Q: What does DFT-PBEsol give for rutile TiO2 with 2 Ti replaced by Al and 1 oxygen vacancy in a supercell of 8 formula units (most stable configuration found, (001)-oriented film, -1% in-plane biaxial strain, Cm symmetry, axes of the ideal rutile cell, a ≤ b, monodomain, fixed strain, 0 K) (remark: the same calculation in r2SCAN+rVV10 missed its lab check; r2SCAN+rVV10 missed a lab check of how strain shifts anatase's soft mode; undoped rutile TiO2 comes out much too soft)?
A: The polarisation response to a 1 MV/cm field normal to the film, in the more polarisable sense is 6.75 μC cm⁻² and the electrostatic energy density stored at 1 MV/cm in the dielectrically softer direction along the film normal is 3.38 J/cm³.